Simulation summary

formula; case; theory; Lu 6s character of the orbital vacated on vertical ionization [%]; Lu 5d character of the orbital vacated on vertical ionization [%]; fraction of the vertically ionized orbital outside the occupied free-atom shells [%]; hole-orbital RMS radius (vertical ionisation) [Å]
gaseous LuF2; name: lutetium difluoride; ωB97M-V//ωB97X-D3(BJ); 74; 8; 15; 1.9